CdHg6SeTe2S4 (Cm) was studied in r²SCAN+D3(BJ)-ATM+SOC (remark: doubtful: it includes the strain energy of another functional's geometry), where its mixing energy relative to CdHg6SeTe6 and CdHg6SeS6 in the Imm2 structure equals 11.87 meV atom⁻¹.
Within LDA, CdHg6SeTe4S2 (Cm) (remark: doubtful: it includes the strain energy of another functional's geometry) is found to have a mixing energy relative to CdHg6SeTe6 and CdHg6SeS6 in the Imm2 structure of 10.27 meV atom⁻¹.